Calculated properties

As measured, TlI (Cmcm) has an electron affinity of 3 eV. The (110) facet of cubic thallium(I) iodide (film thickness 14.9 Å) was studied in SCAN, where its electron affinity equals 3.73 eV.
Within DFT (r2SCAN), the (100) facet of AlB$_2$Fe$_2$ MAB phase (film thickness 4.3 Å) is found to have a density of states within about 0.2 eV of the Fermi level of 0.493 states/eV per atom, a spin polarisation near the Fermi level of -27.99 % and a largest spin moment on one atom of 2.095 μB.
Experimentally, Na2O (Fm-3m) has a formation enthalpy of -99.4 kcal/mol (anti-fluorite, 298 K). antifluorite disodium oxide was studied in DFT-PBE, where its formation energy equals -1.26 eV/atom.
Within LAK, a 2D sheet of BiSbSeTe$_2$ (space group #160) (layer count 1) (remark: doubtful) is found to have an electron affinity of 4.07 eV.
Within PBE+D3(BJ), Nb$_3$S$_7$SeW (space group #156) (remark: doubtful) is found to have a density of states within about 0.4 eV of the Fermi level of 0.531 states/eV per atom.
Within optB88-vdW, LiSbTe$_2$ (space group #164) is found to have a computed band gap of 0.61 eV.
A neutral vacancy on the Se sublattice (next to 3 Cd and 1 Zn) in Cd$_2$Se$_2$TeZn (space group #156) (supercell size: 24 atoms, reference: pure elements) was studied in PBE+D3 (remark: doubtful: it includes the strain energy of another functional's geometry), where its formation energy equals 2.93 eV.
A Ge substitutional on N (next to 3 Ga and 1 In) in Al$_2$Ga$_3$InN$_6$ (space group #156) (on 1 of 18 sublattice sites) was studied in DFT-PBEsol (remark: doubtful), where its net spin moment of the cell equals 0.119 μB and its largest spin moment on one atom equals 0.030 μB.
A neutral vacancy on the S sublattice (next to 3 Mo) in MoNbS$_4$ (space group #187) (24-atom simulation cell) was studied in GFN1-xTB (tight binding), where its density of states within about 0.4 eV of the Fermi level equals 0.581 states/eV per atom.
A 2D sheet of ordered SnS$_{1.4}$Se$_{0.6}$ (space group #8) (layer count 1) was studied in optB88-vdW (remark: doubtful), where its electron affinity equals 5.62 eV.
Within DFT-PBE, a neutral vacancy on the S sublattice (next to 1 Mo and 2 Re) in MoRe$_3$S$_4$Te$_4$ (space group #160) (24-atom simulation cell) is found to have a mean outward shift of the defect site's first shell of neighbours of -0.042 Å and a largest shift of a host atom of 0.087 Å.
A H substitutional on O in GeN$_2$OSi (space group #9) (on 1 of 6 sublattice sites) was studied in DFT-PBEsol, where its lattice constant a equals 9.318 Å, its lattice constant b equals 5.669 Å, its lattice constant c equals 5.007 Å, its mean distance from the doped site to its 2 nearest neighbours equals 1.784 Å and its change in volume per atom equals 1.622 %.
Within DFT (LDA), P substituting for C (site 6 of 6) in GeSi5C6 (space group P3m1) (1 in 24) (remark: doubtful) is found to have a net spin moment of the cell of 0.000 μB and a largest spin moment on one atom of 0.000 μB.
Within PBE0, Al$_2$GaN$_6$Sc$_2$Y (space group #5) is found to have a computed band gap of 3.04 eV.
IrRh2 (space group P-3m1) was studied in DFT-PBE, where its volume equals 14.2 Å³/atom.
A thin film exposing the (110) face of NiPt (~8 Å thick ({100} of the parent cubic lattice)) was studied in DFT-PBEsol, where its magnetic moment equals 0.55 μB/atom.
Bi2InSbTe6 (space group Pm) was studied in PBE+D3(BJ), where its volume equals 32.2 Å³/atom.
Within LDA (VWN), hexagonal GePd$_2$ is found to have a density of states within about 0.4 eV of the Fermi level of 0.239 states/eV per atom.
Within DFT (LDA), a sheet of AgP2BiSe6 (space group R-3) (1 layer) (remark: doubtful) is found to have an electron affinity of 4.37 eV.
The (010) facet of Ge$_2$N$_4$Sn (space group #11) (film thickness 4.8 Å) was studied in PBE+D3 (remark: doubtful: the gap is so narrow that the bands may be crossed or inverted), where its computed smallest direct gap equals 0.084 eV.
A 2D sheet of MoSSe (space group #186) (2L) was studied in PBE+D3(BJ) (remark: doubtful), where its electron affinity equals 3.58 eV.
Ge substituting for B in calcite-type AlBO3 (space group R-3c) (1 in 8) was studied in DFT-PBE, where its lattice constant a equals 4.569 Å, its lattice constant c equals 14.01 Å, its mean distance from the doped site to its 3 nearest neighbours equals 1.799 Å and its change in volume per atom equals 3.595 %.
Within DFT (LDA), GaInO$_6$Sc$_2$ (space group #146) is found to have a volume of 11.1 Å³/atom.
FePdSi$_2$ (space group #4) was studied in MACE-MPA-0 (machine-learned potential), where its bulk modulus equals 191 GPa.
The (010) facet of zinc silicate (space group #55) (film thickness 14.0 Å) was studied in PBE0, where its ionization potential equals 6.97 eV.
Within PBEsol+D3, the (0001) facet of Cu$_3$Sn (space group #194) (film thickness 8.6 Å) (remark: doubtful: it includes the strain energy of another functional's geometry) is found to have a surface energy of 1.69 J/m2.
Al$_2$InP$_3$ (space group #44) was studied in HSE06@PBE, where its computed band gap equals 2.25 eV.
Within MS2, neutral Li at an interstitial site in tetragonal STO (space group #140) (supercell size: 40 atoms, reference: pure elements) (remark: doubtful: it includes the strain energy of another functional's geometry) is found to have a formation energy of 1.25 eV.
Measurements on bulk TiO2 (rutile, P42/mnm) find a band gap of 3.0 eV (bulk). The (001) facet of rutile titania (space group #136) (film thickness 4.4 Å) was studied in hybrid DFT (HSE06), where its computed band gap equals 3.01 eV.
An Al substitutional on Ge (site 1 of 2) in CuGaGe$_2$O$_6$ (space group #146) (on 1 of 8 sublattice sites) was studied in r2SCAN+SOC, where its density of states within about 0.4 eV of the Fermi level equals 0.168 states/eV per atom.
Within PBE+D2, C3Si3N8 (space group Pm) (remark: doubtful: it includes the strain energy of another functional's geometry) is found to have a formation energy of -0.04 eV/atom.
Within PBE+D3(BJ), a neutral vacancy on the Te sublattice (site 5 of 8) in Sb$_6$SeTe$_8$ (space group #1) (30-atom simulation cell) is found to have a mean outward shift of the defect site's first shell of neighbours of -0.173 Å and a largest shift of a host atom of 0.377 Å.